Computed values

1. NaFeS2O8 in C2/m, Ru substituting for Fe, 1 in 4: r2SCAN (remark: not the ground state; doubtful) substitutional energy 2.4 eV
2. Ba3Pd3Cu, (001) thin film, about 15 Å thick, orientation given in the ordered crystal's axes, with platinum in place of the outermost palladium: r2SCAN theoretical E_gap 0.0 eV
3. La2W3O12 in C2/c, Cu substituting for W (4-fold site), 1 in 6: r2SCAN+rVV10 net spin magnetic moment per cell 1 μ_B, maximum local spin moment 0.625 μ_B
4. Pt5Se7Te3 in P3m1, neutral Pt vacancy (site 1 of 5), 45-atom cell: BEEF-vdW mean density of states in a window of roughly ±0.4 eV centred on E_F 0.323 states/eV per atom
5. UCuGe in P-6m2, (11-20) surface, 4.1 Å film: PBEsol theoretical E_gap 0.0 eV
6. Ti4N in Pm-3m: HSE06 Hill-averaged Poisson ratio 0.270, polycrystalline longitudinal sound velocity 7.936 km/s, transverse elastic wave velocity in the polycrystal 4.458 km/s, Debye temperature from elastic constants 609.5 K
7. (100) Mg3SnSe4 surface in I-42m, t_film = 15.4 Å: r2SCAN+D3(BJ) surface energy 0.9 J m⁻²
8. FeNi5B6 in Amm2: r2SCAN unit cell dimension a 8.909 angstrom, lattice parameter b 2.914 angstrom, c lattice constant 7.313 angstrom